Simulation summary

We ran LDA+SOC on AsBiCs4P2Sr4 in I4mm (remark: doubtful: it includes the strain energy of another functional's geometry) and found that its energy of mixing from Cs2Sr2PAs and Cs2Sr2PBi in the P4mm structure is 3.448 meV/atom.